Relaxed structures from a DFT study of P on In's site next to P on In's site in InP (F-43m)

They can include metastable forms, forms that only their symmetry keeps from distorting, and reference structures, such as a clean host or a free molecule. Many lattices were held, and may come from another functional. Learned potentials proposed many of the starting structures, and made any amorphous part.

A supercell with the defect (106 In and 110 P atoms, charge +1, net moment 1 μB), relaxed in HSE06:
216
Lattice="0 0 17.7201 0 17.7203 0 -17.7203 0 0" pbc="T T T"
In -11.802 0.022 0.012
In -17.713 5.931 0.002
In -14.944 14.965 0.004
In -5.889 17.714 0.001
P -17.564 0.261 0.106
In -2.893 2.923 0.066
P -16.29 1.561 1.396
P -1.46 10.394 1.414
P -4.35 13.307 1.404
P -1.394 16.306 1.412
P -10.316 1.484 1.483
P -4.415 1.458 1.487
P -7.371 4.43 1.476
P -13.267 4.463 1.492
P -1.47 4.473 1.492
P -16.241 7.401 1.476
P -10.325 7.403 1.475
P -4.429 7.402 1.464
P -13.303 10.355 1.466
P -7.382 10.357 1.459
P -16.268 13.328 1.456
P -10.364 13.309 1.455
P -7.373 16.239 1.466
P -13.307 16.279 1.466
In -14.802 0.008 2.925
In -11.816 8.879 2.943
In -5.92 8.868 2.942
In -0.005 8.898 2.925
In -14.783 11.838 2.931
In -8.877 11.829 2.931
In -2.95 11.817 2.937
In -11.829 14.785 2.944
In -5.867 14.756 2.911
In -0.037 14.773 2.946
In -2.932 17.68 2.936
In -5.898 2.949 2.957
In -11.801 2.958 2.957
In -0.04 2.989 2.982
In -14.764 5.929 2.96
In -8.856 5.909 2.95
In -2.97 5.935 2.963
In -8.843 17.717 2.955
P -13.319 1.483 4.408
P -7.373 1.47 4.437
P -1.484 1.463 4.423
P -16.237 4.431 4.429
P -10.326 4.431 4.438
P -4.425 4.429 4.434
P -13.283 7.4 4.433
P -7.384 7.386 4.43
P -1.467 7.403 4.416
P -10.337 10.349 4.423
P -4.432 10.338 4.413
P -16.248 10.35 4.415
P -13.301 13.301 4.415
P -7.383 13.304 4.396
P -1.486 13.286 4.433
P -10.336 16.249 4.425
P -4.428 16.236 4.422
P -16.263 16.252 4.41
In -11.823 0.002 5.895
In -0.003 0.001 5.905
In -8.854 2.945 5.915
In -2.957 2.938 5.912
In -14.768 2.957 5.921
In -11.81 5.911 5.91
In -5.914 5.898 5.91
In -0.009 5.899 5.903
In -14.771 8.873 5.899
In -8.868 8.862 5.9
In -2.966 8.852 5.895
In -11.82 11.825 5.899
In -5.928 11.812 5.885
In -0.008 11.808 5.902
In -14.774 14.78 5.89
In -8.858 14.769 5.907
In -2.966 14.757 5.907
In -5.903 17.706 5.915
P -16.248 1.468 7.388
P -10.332 1.463 7.392
P -4.421 1.456 7.399
P -13.281 4.427 7.394
P -7.377 4.414 7.4
P -1.467 4.398 7.394
P -16.241 7.374 7.369
P -10.334 7.385 7.39
P -4.429 7.368 7.387
P -13.293 10.346 7.384
P -7.395 10.335 7.38
P -1.483 10.319 7.373
P -16.246 13.291 7.366
P -10.355 13.303 7.392
P -4.459 13.287 7.375
P -13.295 16.244 7.38
P -7.385 16.24 7.406
P -1.481 16.24 7.375
In -5.924 8.841 8.849
In -0.013 8.827 8.84
In -2.995 11.782 8.82
In -0.011 14.752 8.833
In -11.804 2.944 8.869
In -5.902 2.929 8.877
In -0.001 2.916 8.892
In -14.766 5.905 8.861
In -8.861 5.897 8.863
In -2.961 5.87 8.86
In -11.816 8.865 8.858
In -14.772 11.825 8.853
In -8.876 11.815 8.854
In -11.844 14.768 8.887
In -5.903 14.762 8.885
In -14.764 17.718 8.856
In -8.863 17.709 8.897
In -2.94 17.703 8.875
P -13.294 1.466 10.34
P -16.246 4.422 10.335
P -10.321 4.413 10.35
P -1.48 7.35 10.328
P -13.286 7.385 10.339
P -7.387 7.367 10.346
P -16.242 10.307 10.297
P -10.348 10.342 10.344
P -4.452 10.314 10.327
P -7.409 13.293 10.339
P -1.501 13.256 10.276
P -16.249 16.221 10.315
P -7.345 1.44 10.38
P -1.45 1.404 10.399
P -4.411 4.385 10.363
P -13.348 13.305 10.385
P -10.373 16.249 10.372
P -4.389 16.222 10.372
In -0.089 11.712 11.715
In -8.847 2.925 11.827
In -2.927 2.91 11.849
In -14.759 2.954 11.806
In -11.801 5.906 11.812
In -5.913 5.869 11.818
In 0 5.887 11.821
In -2.992 8.801 11.786
In -14.766 8.866 11.809
In -8.869 8.852 11.813
In -11.826 11.826 11.821
In -5.945 11.788 11.793
In -2.939 14.682 11.816
In -8.876 14.772 11.829
In -14.845 14.778 11.873
In -17.669 17.636 11.872
In -11.878 17.701 11.866
In -5.835 17.702 11.876
P -16.235 1.473 13.295
P -10.346 1.456 13.295
P -13.284 4.43 13.286
P -7.35 4.373 13.319
P -1.462 4.406 13.323
P -16.243 7.384 13.274
P -10.339 7.388 13.305
P -4.448 7.352 13.299
P -7.405 10.332 13.299
P -1.505 10.269 13.25
P -13.343 10.388 13.301
P -16.495 13.266 13.274
P -10.368 13.313 13.312
P -4.468 13.265 13.269
P -7.378 16.244 13.301
P -4.255 1.364 13.403
P -1.293 15.939 13.409
P -13.411 16.269 13.382
P -17.668 14.591 14.645
In -14.741 5.937 14.749
In -0.007 8.841 14.749
In -2.955 11.792 14.683
In -5.832 2.888 14.781
In -17.649 2.97 14.782
In -11.794 2.965 14.761
In -8.834 5.9 14.765
In -2.95 5.894 14.776
In -11.826 8.899 14.76
In -5.902 8.865 14.762
In -8.875 11.831 14.768
In -14.842 11.871 14.778
In -11.867 14.785 14.785
In -5.901 14.763 14.765
In -8.863 17.713 14.775
In -14.875 0.045 14.914
In -2.716 17.573 14.91
P -1.339 13.371 15.958
P -7.369 1.459 16.245
P -10.318 4.434 16.246
P -16.218 4.482 16.243
P -13.275 7.401 16.241
P -1.479 7.385 16.242
P -16.251 10.317 16.223
P -4.408 10.355 16.225
P -7.383 13.298 16.244
P -10.353 16.249 16.246
P -13.267 1.501 16.256
P -4.371 4.375 16.268
P -7.371 7.388 16.25
P -10.373 10.382 16.253
P -13.438 13.408 16.268
P -4.395 16.223 16.252
P -1.21 1.413 16.435
P -16.604 16.583 16.457
In -17.684 11.868 17.639
In -14.71 3.026 17.686
In -8.841 2.954 17.717
In -11.79 5.925 17.715
In -5.881 5.889 17.715
In -14.76 8.864 17.716
In -8.869 8.885 17.707
In -2.948 8.875 17.71
In -5.889 11.827 17.707
In -11.893 11.883 17.696
In -8.867 14.775 17.713
In -2.823 14.795 17.654
